| compound | space group | functional | result |
|---|---|---|---|
| Nb6CoAl | Pm-3, No. 200 | DFT-r2SCAN | mean Bader basin volume (Nb) 17.1 Å³; mean Bader basin volume (Co) 16.7 Å³; mean Bader basin volume (Al) 15.2 Å³ |
| Sr3Sc2TeO9 | P-3m1, No. 164 | DFT-r2SCAN | mean Bader basin volume (Sr) 16.7 Å³; mean Bader basin volume (Sc) 8.0 Å³; mean Bader basin volume (Te) 8.0 Å³; mean Bader basin volume (O) 13.8 Å³ |
| RhCu2Sn4 | R-3m, No. 166 | DFT-r2SCAN | mean Bader basin volume (Rh) 19.9 Å³; mean Bader basin volume (Cu) 15.0 Å³; mean Bader basin volume (Sn) 22.6 Å³ |
| Lu5Rh4Ge10 | P4/mbm, No. 127 | DFT-r2SCAN | mean Bader basin volume (Lu) 15.0 Å³; mean Bader basin volume (Rh) 19.8 Å³; mean Bader basin volume (Ge) 19.5 Å³ |
| Ba3In2 | C2/c, No. 15 | DFT-r2SCAN | mean Bader basin volume (Ba) 35.1 Å³; mean Bader basin volume (In) 52.6 Å³ |
| Cs2CaThS4 | P2/m | r2SCAN+rVV10 | mean Bader basin volume (Cs) 36.5 Å³; mean Bader basin volume (Ca) 13.8 Å³; mean Bader basin volume (Th) 21.2 Å³; mean Bader basin volume (S) 34.1 Å³ |
| Mg2TaAl5 | I4/mmm | DFT-r2SCAN | mean Bader basin volume (Mg) 6.6 Å³; mean Bader basin volume (Ta) 23.5 Å³; mean Bader basin volume (Al) 19.9 Å³ |
| Ba4Cu3Au | Pmm2, No. 25 | DFT-r2SCAN | mean Bader basin volume (Ba) 34.6 Å³; mean Bader basin volume (Cu) 30.7 Å³; mean Bader basin volume (Au) 37.5 Å³ |
| C12H44Cl12In2N6O4 | P-1, No. 2 | r2SCAN+rVV10 | mean Bader basin volume (N) 10.2 Å³; mean Bader basin volume (H) 4.3 Å³; mean Bader basin volume (In) 13.5 Å³; mean Bader basin volume (C) 7.9 Å³; mean Bader basin volume (O) 20.3 Å³; mean Bader basin volume (Cl) 32.2 Å³ |
| MgZr3As4 | Cmmm, No. 65 | DFT-r2SCAN | mean Bader basin volume (Mg) 5.9 Å³; mean Bader basin volume (Zr) 14.5 Å³; mean Bader basin volume (As) 28.6 Å³ |
| Cs3Ca2NpS6 | C2/m, No. 12 | r2SCAN+rVV10 | mean Bader basin volume (Cs) 35.5 Å³; mean Bader basin volume (Ca) 13.7 Å³; mean Bader basin volume (Np) 18.3 Å³; mean Bader basin volume (S) 32.9 Å³ |
| ScTiW2C3 | Cm, No. 8 | DFT-r2SCAN | mean Bader basin volume (Sc) 9.1 Å³; mean Bader basin volume (Ti) 8.8 Å³; mean Bader basin volume (W) 15.9 Å³; mean Bader basin volume (C) 11.5 Å³ |
| LiSc5S8 | F-43m, No. 216 | DFT-r2SCAN | mean Bader basin volume (Li) 3.8 Å³; mean Bader basin volume (Sc) 10.5 Å³; mean Bader basin volume (S) 31.0 Å³ |
| Rb3La2SmS6 | C2/m, No. 12 | r2SCAN+rVV10 | mean Bader basin volume (Rb) 28.2 Å³; mean Bader basin volume (La) 21.5 Å³; mean Bader basin volume (Sm) 18.2 Å³; mean Bader basin volume (S) 34.9 Å³ |
| MgAg4Sn | C2/m, No. 12 | DFT-r2SCAN | mean Bader basin volume (Mg) 6.2 Å³; mean Bader basin volume (Ag) 20.5 Å³; mean Bader basin volume (Sn) 23.1 Å³ |
| Nb5Mo4Cr | P4/mmm, No. 123 | DFT-r2SCAN | mean Bader basin volume (Nb) 15.3 Å³; mean Bader basin volume (Mo) 18.1 Å³; mean Bader basin volume (Cr) 14.6 Å³ |